Computed values

Crystal	Symmetry	Method	Remark	Alloy formation enthalpy from the Immm parent compounds YSc4N5 and YAl4N5 [meV per atom]
orthorhombic Al2N5Sc2Y	Immm	PBE	doubtful: it includes the strain energy of another functional's geometry	101.0